{"compound": "LuRu2", "space_group": "P63/mmc", "method": "DFT-r2SCAN", "lutetium 5d density of states at the Fermi energy per eV per lutetium atom": 0.34, "lutetium 4f density of states at the Fermi energy per eV per lutetium atom": 0.007, "ruthenium 4d density of states at the Fermi energy per eV per ruthenium atom": 1.23}